Q: What does PBEsol give for CaVO2H (P4/mmm) (remark: not the ground state; doubtful)?
A: The DOS within ~0.2 eV of EF is 0.395 states/eV per atom, the arithmetic mean of the Voigt and Reuss shear moduli is 92.53 GPa, the VRH Young's modulus is 233.0 GPa, the elastic constant C11 is 399.1 GPa, the elastic constant C12 is 144.4 GPa and the elastic constant C13 is 47.42 GPa.

Task: estimate the r2SCAN result for Y2HfTi3Ir4 (C222) (-0.8% uniaxial strain along [100]).
Answer: DOS within ~0.2 eV of EF 0.948 states/eV per atom, E(ε) − E(0) 0.636 meV atom⁻¹ and axial stress under uniaxial loading (tensile positive) -1.085 GPa

Task: estimate the PBEsol result for Ba2AlAu (P3m1) (on the lattice of Ba2MgAu).
Answer: DOS within ~0.2 eV of EF 1.198 states/eV per atom, mean Fermi velocity ⟨vF⟩ 2.426 10⁵ m/s, free-carrier plasma energy averaged over all directions 2.462 eV, intraband plasma frequency ωp (E ∥ ab) 2.671 eV, free-carrier plasma energy in the c direction 1.980 eV and direction-averaged ρλ 23.04 10⁻¹⁶ Ω m²

Q: What does HSE06 give for Ta2N (P-31m)?
A: The DOS within ~0.2 eV of EF is 0.246 states/eV per atom.

Q: What does MGGAC give for LaPtGe3 (I4mm) (+1.5% uniaxial strain along [001])?
A: The DOS within ~0.2 eV of EF is 0.243 states/eV per atom.

Q: What does HSE06 give for VCuAl (P4/nmm)?
A: The DOS within ~0.2 eV of EF is 0.350 states/eV per atom.

Task: estimate the rVV10 result for TiAg2 (Cmmm).
Answer: DOS within ~0.2 eV of EF 0.933 states/eV per atom, spin polarisation of the electronic states near the Fermi level 21.30 % and highest spin moment of any atom 1.050 μ_B

Q: What does PBEsol give for PdAuAgCu (P4mm)?
A: The DOS within ~0.2 eV of EF is 0.330 states/eV per atom, the mean Fermi velocity ⟨vF⟩ is 8.006 10⁵ m/s, the arithmetic mean of the Voigt and Reuss shear moduli is 42.87 GPa, the VRH Young's modulus is 118.3 GPa, the elastic constant C11 is 222.3 GPa and the elastic constant C12 is 115.7 GPa.